Simulation summary

compound; case; theory; remark; result
clean Ru(0001) surface; "reaction HfCl4 → HfCl3* + Cl* at a full inhibitor layer of 1-hexyne (bound by BuCCH → C6H9* + ½ H2; 6.3 per nm²), less one molecule per cell,, 10 Pa gas pressure, 1.57 nm² cell"; transition-state theory on r2SCAN+rVV10; "not checked against measurements; from a constrained structure, not a true saddle; the top may be a constrained point on the way into the layer; with estimated vibrations"; "Arrhenius activation energy at 250 °C, relative to the adsorbed state 1.11 eV; log10(A / s⁻¹) for the reaction from the adsorbed state at 250 °C 12.0; common logarithm of the forward reaction rate coefficient (per second, from the adsorbed state) at 250 °C 1.3; log10 of the backward rate constant (s⁻¹) at 250 °C 12.3; log10 of the gross forward rate per site in s⁻¹ at 250 °C, not corrected for the reverse reaction -8.5"
manganese cluster (n = 2) on a monolayer WS₂ support; not reacted with the substrate; r2SCAN+rVV10; "this method missed its lab check; rests on an intact structure that is metastable against reacting with the surface; the heaped form may be barely stable, or a saddle; its magnetic state differs between methods"; energy of the heaped or upright form less the flat-lying form 0.58 eV
a-Al₂O₃ with a surface OH coverage of 7.2 per nm²; "reaction [C2H3O2]* + Mo(cht)(CO)3 → [C2H3O2]Mo(cht)(CO)2* + CO (Mo(cht)(CO)3 = tricarbonyl(cycloheptatriene)molybdenum) at a full inhibitor layer of acetic acid (bound by AcOH + OH* → C2H3O2* + H2O; 5.4 per nm²), supercell area of 1.11 nm²"; r2SCAN+rVV10; "not checked against measurements; an unconfirmed saddle; one patch of a glass that a learned potential made; the reference layer relaxed to a lower form; the slab has a lower form"; "ΔE_TS (vs. separated reactants) 0.99 eV; activation energy E_a referenced to the adsorbed state 1.73 eV"
a-In–Ga–Zn–O with cation ratio In:Ga:Zn = 1:1:2; "O atom (bonded to 1 In, 1 Ga and 2 Zn; to 1 In, 1 Ga and 1 Zn without the defect; 2.09 Å from the defect) at an O vacancy (charge +2; the missing O was bonded to 2 Ga and 1 Zn; nearest metals Ga at 1.7 Å, Zn at 1.9 Å, Ga at 1.9 Å, Zn at 3.3 Å and In at 3.3 Å)"; LAK on r2SCAN geometries; "such values missed their lab check; a learned potential made the glass; the structure isn't a minimum in HSE06; includes a lasting rearrangement of the glass"; ¹⁷O C_Q 3.11 MHz